{"compound": "Ni2CdBr6", "space_group": "P-31m", "method": "HSE06", "magnetic moment [μ_B/atom]": 0.44}
{"compound": "Rb2CdPb", "space_group": "Cmcm", "method": "WC", "remark": "doubtful: it includes the strain energy of another functional's geometry", "heat of formation [eV per atom]": -0.15}
{"compound": "Ga2In5SbN8", "space_group": "P3m1", "method": "MACE-MPA-0 (machine-learned potential)", "incompressibility [GPa]": 115}
{"compound": "Ge3S2Te4", "space_group": "P3m1", "system": "at 4 GPa", "method": "LDA", "calculated E_gap [eV]": 0.00}
{"compound": "Ta3WO6", "space_group": "R3", "method": "HSE06", "remark": "doubtful: it includes the strain energy of another functional's geometry", "heat of formation [eV per atom]": -1.92}
{"compound": "SnFeAg2S4", "space_group": "Fmm2", "system": "+2% biaxial strain in the (001) plane", "method": "PBEsol", "lattice parameter a [Å]": 7.914, "cell parameter along the b axis [Å]": 7.915, "c lattice constant [Å]": 11.27, "mass per unit volume [g/cm³]": 4.879, "avg. NN distance r_NN [Å]": 2.346, "min. Fe–1NN distance [Å]": 2.260, "measured": "unstrained SnFeAg2S4 (hocartite, tetragonal, I-42m): density = 4.77 g/cm³"}
{"compound": "In9AgNi5", "space_group": "P31m", "system": "-1% biaxial strain in the (0001) plane", "method": "r2SCAN", "electronic density of states near the Fermi level (within about 0.4 eV) [states/eV per atom]": 0.279, "direction-averaged in-plane stress σ_ip (positive for tension) [GPa]": -2.140}
{"compound": "LaIr2Zn2", "space_group": "I4/mmm", "method": "HSE06", "electronic density of states near the Fermi level (within about 0.2 eV) [states/eV per atom]": 0.438}
{"compound": "Ga6AsP5", "space_group": "C222", "system": "+1.6% uniaxial strain along [010]", "method": "r²SCANh", "calculated E_gap [eV]": 2.17}
{"compound": "Sn4Ni5Cu3Zr4", "space_group": "P-43m", "method": "PBEsol", "incompressibility [GPa]": 154}
{"compound": "Al4Cu4La3", "space_group": "I-43m", "method": "r2SCAN", "power reflection coefficient at 589 nm [%]": 59.36, "refractive index at 589 nm": 3.412, "extinction coefficient k at 589 nm": 3.757, "refractive index at 193 nm": 0.927, "extinction coefficient k at 193 nm": 1.954}
{"compound": "FeCo5Ge3", "space_group": "P63/mcm", "method": "r2SCAN", "electronic density of states near the Fermi level (within about 0.4 eV) [states/eV per atom]": 0.811, "electron spin polarization in an energy window around E_F [%]": -43.97, "highest spin magnetic moment among all atomic sites [Bohr magnetons]": 2.770}
{"compound": "Al5As4Bi", "space_group": "I-4", "method": "PBEsol", "incompressibility [GPa]": 65}
{"compound": "HoAgRb2F6", "space_group": "P4/mmm", "method": "r2SCAN", "magnetic moment [μ_B/atom]": 0.39}
{"compound": "Ba4AsS3", "space_group": "Pm-3m", "method": "PET-MAD-S 1.6 (machine-learned potential)", "volume [Å³/atom]": 34.1}
{"compound": "AuAl8", "space_group": "I4/mmm", "system": "+1.5% biaxial strain in the (100) plane", "method": "WC", "electronic density of states near the Fermi level (within about 0.2 eV) [states/eV per atom]": 0.334}
{"compound": "C4H10F4GeS2", "space_group": "P2_1/c", "method": "SevenNet-0+D3(BJ) (machine-learned potential)", "remark": "without LO-TO splitting", "ω_max(Γ) [cm-1]": 3101}
{"compound": "C4H4N6S2", "space_group": "C2/c", "system": "at 4 GPa", "method": "rVV10", "remark": "without LO-TO splitting", "ω_max(Γ) [cm-1]": 3186}
{"compound": "CaYB2Se6", "space_group": "R-3", "method": "BLYP", "volume [Å³/atom]": 27.9}
{"compound": "CoNi4", "space_group": "I4/mmm", "method": "SevenNet-l3i5 (machine-learned potential)", "remark": "without LO-TO splitting", "ω_max(Γ) [cm-1]": 330}
{"compound": "Sn3Si5C8", "space_group": "P3m1", "system": "at 1 GPa", "method": "r²SCAN+rVV10", "calculated E_gap [eV]": 0.00}
{"compound": "Pt5V3", "space_group": "Cmmm", "method": "PBEsol", "polycrystalline shear wave velocity [km s⁻¹]": 2.840, "Debye temperature derived from elastic moduli [K]": 390.1}
{"compound": "GaHf4S8", "space_group": "F-43m", "system": "on the lattice of Ti4GaS8", "method": "MS0", "electronic density of states near the Fermi level (within about 0.4 eV) [states/eV per atom]": 0.327}
{"compound": "PtIrBa2Se6", "space_group": "Fm-3m", "system": "at 4 GPa", "method": "PBEsol", "electronic density of states near the Fermi level (within about 0.2 eV) [states/eV per atom]": 1.012}
{"compound": "CoNiAl2", "space_group": "P4/mmm", "method": "HSE06", "lowest ω_opt(Γ) (< 0 if imaginary) [cm-1]": 177.1}
{"compound": "GaFe6Ge", "space_group": "P-6m2", "system": "-3% biaxial strain in the (0001) plane", "method": "EV93", "power reflection coefficient at 589 nm [%]": 61.44, "refractive index at 589 nm": 3.039, "extinction coefficient k at 589 nm": 3.900, "refractive index at 193 nm": 1.890, "extinction coefficient k at 193 nm": 2.135}
{"compound": "Y2LaO4", "space_group": "Cmcm", "system": "-0.75% biaxial strain in the (001) plane", "method": "r2SCAN", "E_strain [meV per atom]": 1.463, "direction-averaged in-plane stress σ_ip (positive for tension) [GPa]": -2.078}
{"compound": "Y4H11F", "space_group": "Cm", "method": "PET-MAD-S 1.6 (machine-learned potential)", "remark": "without LO-TO splitting", "ω_max(Γ) [cm-1]": 1467}
{"compound": "NbRh2", "space_group": "P63/mmc", "method": "PBEsol", "volume [Å³/atom]": 15.1}
{"compound": "IrLa4O7", "space_group": "C2/m", "system": "at 2 GPa", "method": "MACE-MPA-0 (machine-learned potential)", "volume [Å³/atom]": 15.4}
{"compound": "GaPd5P", "space_group": "P4/mmm", "method": "HSEsol", "volume [Å³/atom]": 14.3}
{"compound": "GaAuSc", "space_group": "P-6m2", "method": "PBEsol", "incompressibility [GPa]": 113}